DFT results

- Si–O bond cleavage at Si(OH)₂-O in the Si(OH)₂O(SiH₂O)₂ ring (a cluster model of strained SiO₂) by H₃PO₄ in aqueous solution, 3 additional explicit H₂O, etchant at 1 mol L⁻¹, associative reaction path: ωB97M-V/SMD//B3LYP-D4 (remark: this method missed its lab check) relative electronic energy of the first intermediate (adduct, separated reactants = 0) -19.4 kJ mol⁻¹